* FeIrNi6 in P4/mmm: HSE06 hybrid DFT (remark: doubtful) formation energy from the elements -0.12 eV atom⁻¹